Q: What does HISS give for Sn on Si's site next to interstitial F in diamond cubic Si (space group Fd-3m) (net spin 0 μB at charge +1 and 1 μB at charge 0, in a metastable form at charge +1) (remark: it has rearranged away from the named sites; one charge is never the lowest (negative U); the pair isn't bound at some charges; this method missed its lab check)?
A: The (1+/0) charge transition level above the VBM is 1.25 eV and the (1+/0) charge transition level below the CBM is 0.17 eV.

Task: estimate the DFT (r2SCAN) result for a defect pair of nitrogen at an interstitial site and a tantalum substitutional on hafnium (N_i–Ta_Hf) in monoclinic HfO2 (in its lowest form at each charge) (remark: the pair may not be bound; not checked against measurements).
Answer: (2+/0) charge transition level above the VBM 1.41 eV, pressure derivative of the (+2/0) level position above the valence-band maximum 21 meV/GPa and ∂(E_CBM − ε(+2/0))/∂P -16 meV/GPa

Task: estimate the DD-RSH-CAM result for interstitial Pt in InAl7N8 (space group Cm) (an ordered alloy) (remark: a lower state may be missing; spin-orbit coupling matters here, and is left out; less sure for a partly filled d or f shell; this method missed its lab check).
Answer: (1+/0) charge transition level above the VBM 1.84 eV and (1+/0) charge transition level below the CBM 3.37 eV

Task: estimate the r2SCAN with HSE06 band edges result for a cobalt substitutional on aluminum (Co_Al) in rhombohedral LaAlO3 (remark: less sure for a partly filled d or f shell; r2SCAN misplaces the host's 4f levels; the host's gap may be too narrow; this method missed its lab check).
Answer: (1+/0) charge transition level above the VBM 1.36 eV, (1+/0) charge transition level below the CBM 3.96 eV, (0/1-) charge transition level above the VBM 3.26 eV, (0/1-) charge transition level below the CBM 2.06 eV, (1-/2-) charge transition level above the VBM 4.76 eV and (1-/2-) charge transition level below the CBM 0.56 eV